DFT results

crystal & symmetry & functional & remark & DOS at E_F [states/eV per atom] \\
\hline
hexagonal MoP (molybdenum phosphide) & #194 & r2SCAN & doubtful & 0.437 \\
tetragonal PtCoHfSi2 & #119 & PBE & - & 0.571 \\